DFT results

At the HSE level, tetragonal ScAl2Ga2N5 (I-4m2) (-1% (001) biaxial strain) shows a lattice constant a of 3.160 Å, a lattice constant c of 22.91 Å, a density of 4.477 g/cm³, a mean distance to the nearest neighbour of 1.931 Å, a shortest distance from Sc to its first shell of neighbours of 2.064 Å and a longest distance from Sc to its first shell of neighbours of 2.064 Å.
At the r²SCAN+D3(BJ) level, Sb2S3 (P21/m) shows a lattice constant a of 7.868 Å, a lattice constant b of 3.821 Å, a lattice constant c of 8.341 Å, a density of 4.509 g/cm³, a mean distance to the nearest neighbour of 2.534 Å and a β of the conventional cell of 93.85 °. Experiment gives Sb2S3 (stibnite, Pnma) a density of 4.65 g/cm³.